[DFT-r2SCAN] La8Co3Rh2 [C2/m, #12]: ⟨V_Bader⟩(La) = 29.3 Å^3, ⟨V_Bader⟩(Co) = 25.9 Å^3, ⟨V_Bader⟩(Rh) = 32.9 Å^3
[DFT-r2SCAN] La3Ni [Pnma]: ⟨V_Bader⟩(La) = 30.5 Å^3, ⟨V_Bader⟩(Ni) = 26.8 Å^3
[DFT-r2SCAN] CoZn8 [I4/mmm, #139]: ⟨V_Bader⟩(Co) = 13.2 Å^3, ⟨V_Bader⟩(Zn) = 13.4 Å^3
[r²SCAN+U] Bi2NiO6 [P42/mnm, #136]: ⟨V_Bader⟩(Bi) = 12.8 Å^3, ⟨V_Bader⟩(Ni) = 8.8 Å^3, ⟨V_Bader⟩(O) = 13.2 Å^3
[DFT-r2SCAN] SrY4In5 [P4/mmm, #123]: ⟨V_Bader⟩(Sr) = 21.4 Å^3, ⟨V_Bader⟩(Y) = 18.7 Å^3, ⟨V_Bader⟩(In) = 36.3 Å^3
[DFT-r2SCAN] MgTi5In2 [Amm2, #38]: ⟨V_Bader⟩(Mg) = 6.4 Å^3, ⟨V_Bader⟩(Ti) = 16.5 Å^3, ⟨V_Bader⟩(In) = 31.3 Å^3
[DFT-r2SCAN] Ti2FePt2CuAl2 [P-4m2, #115]: ⟨V_Bader⟩(Ti) = 9.3 Å^3, ⟨V_Bader⟩(Fe) = 14.7 Å^3, ⟨V_Bader⟩(Pt) = 25.9 Å^3, ⟨V_Bader⟩(Cu) = 14.6 Å^3, ⟨V_Bader⟩(Al) = 6.7 Å^3
[r²SCAN+rVV10] Sr3Sc2Bi4 [C2/m]: ⟨V_Bader⟩(Sr) = 21.9 Å^3, ⟨V_Bader⟩(Sc) = 14.8 Å^3, ⟨V_Bader⟩(Bi) = 54.1 Å^3
[DFT-r2SCAN] Na4CaCl6 [Cmcm, #63]: ⟨V_Bader⟩(Na) = 9.0 Å^3, ⟨V_Bader⟩(Ca) = 14.0 Å^3, ⟨V_Bader⟩(Cl) = 33.7 Å^3
[r²SCAN+rVV10] C10H9CuN3O6PV [P-1, #2]: ⟨V_Bader⟩(Cu) = 10.1 Å^3, ⟨V_Bader⟩(V) = 7.7 Å^3, ⟨V_Bader⟩(C) = 10.0 Å^3, ⟨V_Bader⟩(P) = 2.8 Å^3, ⟨V_Bader⟩(O) = 16.2 Å^3, ⟨V_Bader⟩(N) = 12.8 Å^3
[r²SCAN+rVV10] Cs2BaU2Se7 [I4/mmm, #139]: ⟨V_Bader⟩(Cs) = 40.3 Å^3, ⟨V_Bader⟩(Ba) = 29.9 Å^3, ⟨V_Bader⟩(U) = 19.3 Å^3, ⟨V_Bader⟩(Se) = 37.7 Å^3
[DFT-r2SCAN] NaLi2RhH6 [P-3m1, #164]: ⟨V_Bader⟩(Na) = 11.1 Å^3, ⟨V_Bader⟩(Li) = 3.9 Å^3, ⟨V_Bader⟩(Rh) = 19.5 Å^3, ⟨V_Bader⟩(H) = 11.0 Å^3
[DFT-r2SCAN] Fe3RhIr [Cmcm, #63]: ⟨V_Bader⟩(Fe) = 10.5 Å^3, ⟨V_Bader⟩(Rh) = 15.8 Å^3, ⟨V_Bader⟩(Ir) = 18.6 Å^3
[DFT-r2SCAN] YAg2BiS4 [P2/m, #10]: ⟨V_Bader⟩(Ag) = 19.0 Å^3, ⟨V_Bader⟩(Y) = 14.5 Å^3, ⟨V_Bader⟩(Bi) = 21.2 Å^3, ⟨V_Bader⟩(S) = 25.3 Å^3
[DFT-r2SCAN] LaIrO5 [P-1, #2]: ⟨V_Bader⟩(La) = 18.5 Å^3, ⟨V_Bader⟩(Ir) = 10.4 Å^3, ⟨V_Bader⟩(O) = 14.9 Å^3
[DFT-r2SCAN] BaLa2Ni [R3m]: ⟨V_Bader⟩(Ba) = 49.6 Å^3, ⟨V_Bader⟩(La) = 38.0 Å^3, ⟨V_Bader⟩(Ni) = 29.5 Å^3
[r²SCAN+rVV10] KYCdBr6 [P-31c, #163]: ⟨V_Bader⟩(K) = 22.1 Å^3, ⟨V_Bader⟩(Y) = 14.8 Å^3, ⟨V_Bader⟩(Cd) = 17.0 Å^3, ⟨V_Bader⟩(Br) = 41.4 Å^3
[DFT-r2SCAN] Li20Si3P3S23Cl [Pm]: ⟨V_Bader⟩(Li) = 3.8 Å^3, ⟨V_Bader⟩(Si) = 5.6 Å^3, ⟨V_Bader⟩(P) = 10.2 Å^3, ⟨V_Bader⟩(S) = 34.7 Å^3, ⟨V_Bader⟩(Cl) = 31.1 Å^3
[r²SCAN+rVV10] RbMgPO4·6H2O [Pmn21, #31]: ⟨V_Bader⟩(Rb) = 28.5 Å^3, ⟨V_Bader⟩(Mg) = 4.6 Å^3, ⟨V_Bader⟩(H) = 1.5 Å^3, ⟨V_Bader⟩(P) = 2.8 Å^3, ⟨V_Bader⟩(O) = 17.5 Å^3
[r²SCAN+rVV10] C24H16Cl2CuN2O4 [P-1]: ⟨V_Bader⟩(N) = 13.0 Å^3, ⟨V_Bader⟩(H) = 6.0 Å^3, ⟨V_Bader⟩(Cu) = 11.2 Å^3, ⟨V_Bader⟩(C) = 10.1 Å^3, ⟨V_Bader⟩(O) = 15.9 Å^3, ⟨V_Bader⟩(Cl) = 31.5 Å^3
[DFT-r2SCAN] Ce2Pt2In [P4/mbm, #127]: ⟨V_Bader⟩(Ce) = 20.0 Å^3, ⟨V_Bader⟩(Pt) = 25.9 Å^3, ⟨V_Bader⟩(In) = 26.0 Å^3
[r²SCAN+rVV10] Cs2BeS2 [P21/c, #14]: ⟨V_Bader⟩(Cs) = 38.9 Å^3, ⟨V_Bader⟩(Be) = 2.3 Å^3, ⟨V_Bader⟩(S) = 39.6 Å^3
[r²SCAN+rVV10] Cu2NbSe4 [P-42m, #111]: ⟨V_Bader⟩(Cu) = 14.5 Å^3, ⟨V_Bader⟩(Nb) = 14.8 Å^3, ⟨V_Bader⟩(Se) = 30.9 Å^3
[DFT-r2SCAN] Ca5Ta4O15 [P-3c1, #165]: ⟨V_Bader⟩(Ca) = 12.2 Å^3, ⟨V_Bader⟩(Ta) = 9.0 Å^3, ⟨V_Bader⟩(O) = 13.7 Å^3
[DFT-r2SCAN] BaSrCa2Rh [P4/mmm, #123]: ⟨V_Bader⟩(Ba) = 47.1 Å^3, ⟨V_Bader⟩(Sr) = 27.9 Å^3, ⟨V_Bader⟩(Ca) = 23.4 Å^3, ⟨V_Bader⟩(Rh) = 71.0 Å^3
[DFT-r2SCAN] Mg2Ni4C [I41/amd, #141]: ⟨V_Bader⟩(Mg) = 5.4 Å^3, ⟨V_Bader⟩(Ni) = 15.5 Å^3, ⟨V_Bader⟩(C) = 8.2 Å^3
[DFT-r2SCAN] Y3Ag2In3 [P-62m, #189]: ⟨V_Bader⟩(Y) = 17.0 Å^3, ⟨V_Bader⟩(Ag) = 26.9 Å^3, ⟨V_Bader⟩(In) = 30.6 Å^3
[DFT-r2SCAN] PrAsSe [P4/nmm, #129]: ⟨V_Bader⟩(Pr) = 19.5 Å^3, ⟨V_Bader⟩(As) = 25.0 Å^3, ⟨V_Bader⟩(Se) = 29.5 Å^3
[DFT-r2SCAN] Ag5As [Cm]: ⟨V_Bader⟩(Ag) = 17.3 Å^3, ⟨V_Bader⟩(As) = 19.4 Å^3
[DFT-r2SCAN] Ti4NiBi2 [I4/mcm, #140]: ⟨V_Bader⟩(Ti) = 12.6 Å^3, ⟨V_Bader⟩(Ni) = 17.4 Å^3, ⟨V_Bader⟩(Bi) = 34.1 Å^3
[r²SCAN+U+rVV10] Cs2CaVCl6 [Fm-3m]: ⟨V_Bader⟩(Cs) = 36.1 Å^3, ⟨V_Bader⟩(Ca) = 12.7 Å^3, ⟨V_Bader⟩(V) = 11.3 Å^3, ⟨V_Bader⟩(Cl) = 30.5 Å^3
[DFT-r2SCAN] Hf2VAuN [P4/mmm, #123]: ⟨V_Bader⟩(Hf) = 13.4 Å^3, ⟨V_Bader⟩(V) = 11.9 Å^3, ⟨V_Bader⟩(Au) = 28.1 Å^3, ⟨V_Bader⟩(N) = 11.0 Å^3